Simulation summary

* Y2InAs3 (P-6m2): PET-MAD-S 1.6 (machine-learned potential) lowest optical phonon at the zone centre (negative if imaginary) 46.44 cm⁻¹